Crystal; Space group; Case; Functional; Remark; Result
SnPt4S3Se7; P3m1; -2.25% biaxial strain in the (0001) plane; HSE06+D3; -; atomic volume 21.1 Å³/atom
AsP3; R3m, rhombohedral; -1.5% biaxial strain parallel to (0001); rev-vdW-DF2; doubtful: it relaxed to a cell whose proportions differ from the given one's by over 8%; atomic volume 20.1 Å³/atom
In5PdY3; P-62m, hexagonal; +0.75% strain applied along the [1-100] axis; optPBE-vdW; -; calculated E_gap 0.00 eV
Hg2Cd3Te5; R3m; -; WC; -; atomic volume 34.6 Å³/atom